Simulation summary

Within DD-PBE0 on HSE06 geometries, the Ge(Si)–V(N) complex in beta-Si₃N₄ (charge 0, spin 1/2, on the N site with 3 Si at a mean 1.73 Å, about Cs symmetry, nucleus: N with 3 Si at 1.73 to 1.75 Å, 3.69 Å from the atom with the most spin, mean of 2 alike) is found to have a ¹⁴N isotropic hyperfine coupling constant of 8.29 MHz, an axial part b of the ¹⁴N hyperfine interaction (A∥ = a_iso + 2b) of 0.90 MHz, a CQ(¹⁴N) of -2.36 MHz and an integrated spin magnetization in the atom's Voronoi volume of 0.017 electrons.